r2SCAN gives a free-standing 1.16 nm thick (110) film of intermetallic Al2Sc (#227) (9-atomic-layer slab, Al termination on both surfaces, 300 K, current ∥ [001]) (remark: not checked against measurements) a width-normalized ballistic conductance at ΔE_F = -0.2 eV of 8.84 G₀/nm, a width-normalized ballistic conductance at ΔE_F = -0.1 eV of 7.48 G₀/nm, a width-normalized ballistic conductance at ΔE_F = +0.1 eV of 4.91 G₀/nm and a width-normalized ballistic conductance at ΔE_F = +0.2 eV of 6.00 G₀/nm. PBEsol on rescaled r2SCAN geometries gives a free-standing 1.19 nm thick (101) film of MoSi2 (I4/mmm) (12 atomic layers, both faces Si-terminated and cut 0.99 Å above the next Mo layer, with 7.4 F atoms/nm² adsorbed in an ordered layer on the top face, 300 K, current along [1-1-1]) (remark: not checked against measurements) a width-normalised Sharvin conductance G_Sh/W of 3.77 G₀/nm, a Sharvin conductance per unit cross section G_Sh/A of 0.247 ×10¹⁵ S/m², a ballistic conductance per unit area normalised by its bulk value of 1.59, a bulk-normalized conductivity (CRTA, same τ as bulk) of 0.806 and a G_bal/G_bal,clean along the same crystal direction of 0.595. RPBE on rescaled r2SCAN geometries predicts that a free-standing 1.12 nm thick (100) film of PdSi (Pnma) (16 atomic layers, both faces Si-terminated and cut 0.97 Å above the next Pd layer, 300 K, current along [001]) (remark: not checked against measurements) has a width-normalised Sharvin conductance G_Sh/W of 5.23 G₀/nm, a Sharvin conductance per unit cross section G_Sh/A of 0.359 ×10¹⁵ S/m², a ballistic conductance per unit area normalised by its bulk value of 0.812 and a bulk-normalized conductivity (CRTA, same τ as bulk) of 0.410. r2SCAN predicts that a free-standing 1.09 nm thick (0001) film of TaSi2 (tantalum silicide) (#180) (5-atomic-layer film with current flowing along [11-20] at 300 K) (remark: not checked against measurements) has a width-normalized ballistic conductance at ΔE_F = -0.2 eV of 8.06 G₀/nm, a width-normalized ballistic conductance at ΔE_F = -0.1 eV of 8.95 G₀/nm, a width-normalized ballistic conductance at ΔE_F = +0.1 eV of 9.11 G₀/nm and a width-normalized ballistic conductance at ΔE_F = +0.2 eV of 8.13 G₀/nm. r2SCAN predicts that a free-standing 0.97 nm thick (010) film of HfSi2 (hafnium silicide) (#63) (slab of 6 atomic planes cleaved to leave Si 2.10 Å above the underlying Hf plane on each face, conduction along [100] at 300 K) (remark: not checked against measurements) has a width-normalized ballistic conductance at ΔE_F = -0.2 eV of 11.2 G₀/nm, a width-normalized ballistic conductance at ΔE_F = -0.1 eV of 11.5 G₀/nm, a width-normalized ballistic conductance at ΔE_F = +0.1 eV of 10.4 G₀/nm and a width-normalized ballistic conductance at ΔE_F = +0.2 eV of 9.28 G₀/nm. RPBE on rescaled r2SCAN geometries gives a free-standing 1.29 nm thick (001) film of Pt2Si (I4/mmm) (9 atomic layers, both faces Si-terminated, 300 K, current along [110]) (remark: not checked against measurements) a width-normalised Sharvin conductance G_Sh/W of 7.07 G₀/nm, a Sharvin conductance per unit cross section G_Sh/A of 0.419 ×10¹⁵ S/m², a ballistic conductance per unit area normalised by its bulk value of 0.786 and a bulk-normalized conductivity (CRTA, same τ as bulk) of 0.517. PBEsol on rescaled r2SCAN geometries predicts that a free-standing 0.51 nm thick (10-10) film of Ti (#194) (4 atomic planes, top and bottom Ti-terminated and truncated 0.85 Å above the next plane, [1-210] transport at 300 K) (remark: not checked against measurements; a lower magnetic state may have been missed; functionals differ widely on its moments) has a width-normalised Sharvin conductance G_Sh/W of 7.43 G₀/nm, a Sharvin conductance per unit cross section G_Sh/A of 1.15 ×10¹⁵ S/m², a ballistic conductance per unit area normalised by its bulk value of 1.76, a bulk-normalized conductivity (CRTA, same τ as bulk) of 1.54 and a majority-spin fraction of the ballistic conductance of 63 %. RPBE on rescaled r2SCAN geometries predicts that a free-standing 0.74 nm thick (100) film of Ni2Si (nickel silicide) (#62) ([001] transport at 300 K, 18-atomic-layer slab with two Ni-terminated surfaces, each cleaved 0.63 Å above the underlying Ni layer) (remark: not checked against measurements) has a width-normalized ballistic conductance at ΔE_F = -0.2 eV of 4.87 G₀/nm, a width-normalized ballistic conductance at ΔE_F = -0.1 eV of 5.11 G₀/nm, a width-normalized ballistic conductance at ΔE_F = +0.1 eV of 4.80 G₀/nm and a width-normalized ballistic conductance at ΔE_F = +0.2 eV of 4.65 G₀/nm. PBEsol on rescaled r2SCAN geometries predicts that a free-standing 0.51 nm thick (100) film of intermetallic ScAl (#221) (3-atomic-layer slab, Al termination on both surfaces, 300 K, current ∥ [010]) (remark: not checked against measurements) has a width-normalised Sharvin conductance G_Sh/W of 4.45 G₀/nm, a Sharvin conductance per unit cross section G_Sh/A of 0.686 ×10¹⁵ S/m², a ballistic conductance per unit area normalised by its bulk value of 1.84 and a bulk-normalized conductivity (CRTA, same τ as bulk) of 2.39. r2SCAN gives a free-standing 3.12 nm thick (111) film of intermetallic AuAl2 (#225) (slab of 27 atomic planes cleaved to leave Al 0.87 Å above the underlying Au plane on each face, conduction along [10-1] at 300 K) (remark: not checked against measurements) a width-normalised Sharvin conductance G_Sh/W of 25.0 G₀/nm, a Sharvin conductance per unit cross section G_Sh/A of 0.622 ×10¹⁵ S/m², a ballistic conductance per unit area normalised by its bulk value of 0.873 and a bulk-normalized conductivity (CRTA, same τ as bulk) of 0.642. RPBE on rescaled r2SCAN geometries predicts that a free-standing 1.28 nm thick (0001) film of WC (tungsten carbide) (#187) (9-atomic-layer slab, W termination on both surfaces, ordered O overlayer adsorbed on the upper one at a coverage of 6.8 atoms/nm², 300 K, current ∥ [11-20]) (remark: not checked against measurements) has a width-normalized ballistic conductance at ΔE_F = -0.2 eV of 6.11 G₀/nm, a width-normalized ballistic conductance at ΔE_F = -0.1 eV of 6.15 G₀/nm, a width-normalized ballistic conductance at ΔE_F = +0.1 eV of 5.39 G₀/nm and a width-normalized ballistic conductance at ΔE_F = +0.2 eV of 5.23 G₀/nm. r2SCAN predicts that a free-standing 1.82 nm thick (111) film of Nb (#229) (19-atomic-layer film with current flowing along [1-21] at 300 K) (remark: not checked against measurements; magnetic here, unlike the bulk, perhaps spuriously; functionals differ widely on its moments) has a width-normalised Sharvin conductance G_Sh/W of 14.0 G₀/nm, a Sharvin conductance per unit cross section G_Sh/A of 0.596 ×10¹⁵ S/m², a ballistic conductance per unit area normalised by its bulk value of 0.321, a bulk-normalized conductivity (CRTA, same τ as bulk) of 0.150 and a majority-spin fraction of the ballistic conductance of 50 %. RPBE on rescaled r2SCAN geometries predicts that a free-standing 0.76 nm thick (111) film of CoSi (cobalt silicide) (#198) (non-symmetric slab of 12 atomic layers, top terminated by Co at 0.71 Å above the next Si plane, ordered Cl adsorbate layer at 3 atoms/nm² on that face, 300 K, conduction along [10-1]) (remark: not checked against measurements; functionals differ widely on its moments) has a width-normalised Sharvin conductance G_Sh/W of 2.47 G₀/nm, a Sharvin conductance per unit cross section G_Sh/A of 0.248 ×10¹⁵ S/m², a ballistic conductance per unit area normalised by its bulk value of 3.29, a bulk-normalized conductivity (CRTA, same τ as bulk) of 2.62, a majority-spin fraction of the ballistic conductance of 55 % and a G_bal/G_bal,clean along the same crystal direction of 0.926. PBEsol + non-self-consistent spin-orbit coupling on rescaled r2SCAN geometries gives a free-standing 0.64 nm thick (100) film of W2N (tungsten nitride) (#141) (3-atomic-layer film with current flowing along [001] at 300 K) (remark: not checked against measurements) a width-normalized ballistic conductance at ΔE_F = -0.2 eV of 3.12 G₀/nm, a width-normalized ballistic conductance at ΔE_F = -0.1 eV of 3.80 G₀/nm, a width-normalized ballistic conductance at ΔE_F = +0.1 eV of 2.50 G₀/nm and a width-normalized ballistic conductance at ΔE_F = +0.2 eV of 3.62 G₀/nm. r2SCAN predicts that a free-standing 0.45 nm thick (100) film of TaC (Fm-3m) (2 atomic layers, 300 K, current along [001]) (remark: not checked against measurements) has a width-normalised Sharvin conductance G_Sh/W of 5.63 G₀/nm, a Sharvin conductance per unit cross section G_Sh/A of 0.976 ×10¹⁵ S/m², a ballistic conductance per unit area normalised by its bulk value of 1.04 and a bulk-normalized conductivity (CRTA, same τ as bulk) of 0.811. PBEsol + non-self-consistent spin-orbit coupling on rescaled r2SCAN geometries gives a free-standing 2.95 nm thick (10-11) film of Re (#194) (28 atomic planes, top and bottom Re-terminated and truncated 0.35 Å above the next plane, [1-210] transport at 300 K) (remark: not checked against measurements) a width-normalized ballistic conductance at ΔE_F = -0.2 eV of 32.0 G₀/nm, a width-normalized ballistic conductance at ΔE_F = -0.1 eV of 30.3 G₀/nm, a width-normalized ballistic conductance at ΔE_F = +0.1 eV of 30.5 G₀/nm and a width-normalized ballistic conductance at ΔE_F = +0.2 eV of 30.4 G₀/nm. PBEsol on rescaled r2SCAN geometries gives a free-standing 1.12 nm thick (101) film of intermetallic CuAl2 (#140) (18 atomic layers, Al termination top and bottom, bulk-truncated d_12(Al–Cu) = 0.34 Å, ordered F adatoms (4.3 nm⁻²) on the top face only, 300 K, I ∥ [1-1-1]) (remark: not checked against measurements) a width-normalised Sharvin conductance G_Sh/W of 6.74 G₀/nm, a Sharvin conductance per unit cross section G_Sh/A of 0.464 ×10¹⁵ S/m², a ballistic conductance per unit area normalised by its bulk value of 0.472 and a bulk-normalized conductivity (CRTA, same τ as bulk) of 0.288. PBEsol on rescaled r2SCAN geometries gives a free-standing 1.88 nm thick (101) film of intermetallic Al3Hf (#139) (D0₂₂ structure, 21 atomic layers, Al-terminated on both faces with the cut 0.90 Å above the next Al layer, 300 K, current along [1-1-1]) (remark: not checked against measurements; partly reconstructed from the ideal cut) a width-normalised Sharvin conductance G_Sh/W of 8.98 G₀/nm, a Sharvin conductance per unit cross section G_Sh/A of 0.370 ×10¹⁵ S/m², a ballistic conductance per unit area normalised by its bulk value of 0.764 and a bulk-normalized conductivity (CRTA, same τ as bulk) of 0.609. RPBE on rescaled r2SCAN geometries predicts that a free-standing 0.84 nm thick (11-20) film of intermetallic Pd2Al3 (#164) (4-atomic-layer film with current flowing along [1-100] at 300 K) (remark: not checked against measurements) has a width-normalised Sharvin conductance G_Sh/W of 6.54 G₀/nm, a Sharvin conductance per unit cross section G_Sh/A of 0.592 ×10¹⁵ S/m², a ballistic conductance per unit area normalised by its bulk value of 1.06 and a bulk-normalized conductivity (CRTA, same τ as bulk) of 0.694. PBEsol on rescaled r2SCAN geometries predicts that a free-standing 1.81 nm thick (112) film of NbAs (I41md) (16 atomic layers, unlike faces with the top one Nb-terminated, 300 K, current along [11-1]) (remark: not checked against measurements; functionals differ widely on its moments) has a width-normalised Sharvin conductance G_Sh/W of 2.88 G₀/nm, a Sharvin conductance per unit cross section G_Sh/A of 0.124 ×10¹⁵ S/m², a ballistic conductance per unit area normalised by its bulk value of 3.82, a bulk-normalized conductivity (CRTA, same τ as bulk) of 1.94 and a majority-spin fraction of the ballistic conductance of 47 %. r2SCAN on rescaled PBEsol geometries predicts that a free-standing 0.69 nm thick (100) film of Ni (Fm-3m) (4 atomic layers, 300 K, current along [001]) (remark: not checked against measurements) has a width-normalised Sharvin conductance G_Sh/W of 13.8 G₀/nm, a Sharvin conductance per unit cross section G_Sh/A of 1.54 ×10¹⁵ S/m², a ballistic conductance per unit area normalised by its bulk value of 0.915, a bulk-normalized conductivity (CRTA, same τ as bulk) of 0.918 and a majority-spin fraction of the ballistic conductance of 34 %. r2SCAN predicts that a free-standing 2.99 nm thick (0001) film of Ru (#194) (slab of 14 atomic layers, ordered F adlayer (7.9 atoms/nm²) on the top surface, 300 K, transport along [11-20]) (remark: not checked against measurements) has a width-normalized ballistic conductance at ΔE_F = -0.2 eV of 48.9 G₀/nm, a width-normalized ballistic conductance at ΔE_F = -0.1 eV of 50.0 G₀/nm, a width-normalized ballistic conductance at ΔE_F = +0.1 eV of 51.7 G₀/nm and a width-normalized ballistic conductance at ΔE_F = +0.2 eV of 52.0 G₀/nm. RPBE on rescaled r2SCAN geometries predicts that a free-standing 1.14 nm thick (10-10) film of Cu2Al3 (P-3m1) (10 atomic layers, both faces Al-terminated, 300 K, current along [0001]) (remark: not checked against measurements) has a width-normalised Sharvin conductance G_Sh/W of 5.45 G₀/nm, a Sharvin conductance per unit cross section G_Sh/A of 0.365 ×10¹⁵ S/m², a ballistic conductance per unit area normalised by its bulk value of 0.595 and a bulk-normalized conductivity (CRTA, same τ as bulk) of 0.350. PBEsol on rescaled r2SCAN geometries gives a free-standing 1.19 nm thick (111) film of Ag (#225) (slab of 5 atomic layers, ordered O adlayer (6.9 atoms/nm²) on the top surface, 300 K, transport along [10-1]) (remark: not checked against measurements) a width-normalised Sharvin conductance G_Sh/W of 9.40 G₀/nm, a Sharvin conductance per unit cross section G_Sh/A of 0.623 ×10¹⁵ S/m², a ballistic conductance per unit area normalised by its bulk value of 0.673, a bulk-normalized conductivity (CRTA, same τ as bulk) of 0.417, a majority-spin fraction of the ballistic conductance of 52 % and a G_bal/G_bal,clean along the same crystal direction of 0.671. PBEsol on rescaled r2SCAN geometries gives a free-standing 1.27 nm thick (101) film of intermetallic Os2Al3 (#139) ([010] transport at 300 K, 21-atomic-layer slab with two Al-terminated surfaces, each cleaved 0.59 Å above the underlying Al layer) (remark: not checked against measurements; functionals differ widely on its moments) a width-normalized ballistic conductance at ΔE_F = -0.2 eV of 7.75 G₀/nm, a width-normalized ballistic conductance at ΔE_F = -0.1 eV of 9.65 G₀/nm, a width-normalized ballistic conductance at ΔE_F = +0.1 eV of 8.01 G₀/nm and a width-normalized ballistic conductance at ΔE_F = +0.2 eV of 6.39 G₀/nm. PBEsol predicts that a free-standing 1.19 nm thick (0001) film of Co (#194) (slab of 6 atomic layers, ordered H adlayer (9.6 atoms/nm²) on the top surface, 300 K, transport along [11-20]) (remark: not checked against measurements) has a width-normalised Sharvin conductance G_Sh/W of 15.2 G₀/nm, a Sharvin conductance per unit cross section G_Sh/A of 0.990 ×10¹⁵ S/m², a ballistic conductance per unit area normalised by its bulk value of 0.887, a bulk-normalized conductivity (CRTA, same τ as bulk) of 0.760 and a majority-spin fraction of the ballistic conductance of 44 %. PBEsol on rescaled r2SCAN geometries gives a free-standing 0.71 nm thick (111) film of intermetallic Al3Sc (#221) (slab of 3 atomic layers, ordered N adlayer (3.5 atoms/nm²) on the top surface, 300 K, transport along [10-1]) (remark: not checked against measurements) a width-normalized ballistic conductance at ΔE_F = +0.2 eV of 3.22 G₀/nm. PBEsol + non-self-consistent spin-orbit coupling on rescaled r2SCAN geometries predicts that a free-standing 0.73 nm thick (100) film of intermetallic PtAl (#198) (6-atomic-layer slab, both sides Al/Pt-terminated and cleaved 0.92 Å above the next Al/Pt plane, top side covered by an ordered F overlayer (4.2 atoms nm⁻²), at 300 K, current parallel to the more conductive in-plane <100> axis) (remark: not checked against measurements) has a width-normalised Sharvin conductance G_Sh/W of 3.37 G₀/nm, a Sharvin conductance per unit cross section G_Sh/A of 0.357 ×10¹⁵ S/m², a ballistic conductance per unit area normalised by its bulk value of 1.81, a bulk-normalized conductivity (CRTA, same τ as bulk) of 1.66 and a G_bal/G_bal,clean along the same crystal direction of 0.821. r2SCAN predicts that a free-standing 0.67 nm thick (110) film of W (#229) (slab of 3 atomic layers, ordered O adlayer (7 atoms/nm²) on the top surface, 300 K, transport along [001]) (remark: not checked against measurements) has a width-normalised Sharvin conductance G_Sh/W of 6.95 G₀/nm, a Sharvin conductance per unit cross section G_Sh/A of 0.800 ×10¹⁵ S/m², a ballistic conductance per unit area normalised by its bulk value of 0.913, a bulk-normalized conductivity (CRTA, same τ as bulk) of 0.568 and a G_bal/G_bal,clean along the same crystal direction of 0.631. r2SCAN predicts that a free-standing 1.31 nm thick (110) film of Ru2Al3 (I4/mmm) (6 atomic layers, 300 K, current along [1-1-1]) (remark: not checked against measurements) has a width-normalized ballistic conductance at ΔE_F = -0.2 eV of 5.65 G₀/nm, a width-normalized ballistic conductance at ΔE_F = -0.1 eV of 6.19 G₀/nm, a width-normalized ballistic conductance at ΔE_F = +0.1 eV of 6.38 G₀/nm and a width-normalized ballistic conductance at ΔE_F = +0.2 eV of 5.62 G₀/nm. r2SCAN predicts that a free-standing 2.97 nm thick (112) film of intermetallic Al3Ti (#139) (Al3Ti-type (D0₂₂), 13 atomic layers, at 300 K, current direction [11-1]) (remark: not checked against measurements; magnetic here, unlike the bulk, perhaps spuriously; functionals differ widely on its moments) has a width-normalized ballistic conductance at ΔE_F = -0.2 eV of 16.1 G₀/nm, a width-normalized ballistic conductance at ΔE_F = -0.1 eV of 14.9 G₀/nm, a width-normalized ballistic conductance at ΔE_F = +0.1 eV of 13.0 G₀/nm and a width-normalized ballistic conductance at ΔE_F = +0.2 eV of 11.6 G₀/nm. PBEsol on rescaled r2SCAN geometries predicts that a free-standing 3.03 nm thick (0001) film of TaN (tantalum nitride) (#187) (21-atomic-layer slab, Ta termination on both surfaces, 300 K, current ∥ [1-100]) (remark: not checked against measurements; functionals differ widely on its moments) has a width-normalised Sharvin conductance G_Sh/W of 9.55 G₀/nm, a Sharvin conductance per unit cross section G_Sh/A of 0.245 ×10¹⁵ S/m², a ballistic conductance per unit area normalised by its bulk value of 5.29 and a bulk-normalized conductivity (CRTA, same τ as bulk) of 4.89.